Within r2SCAN, the (100) facet of monoclinic InAlO₃ (C2/m) (12.8 Å thick) is found to have an IP of 6.97 eV.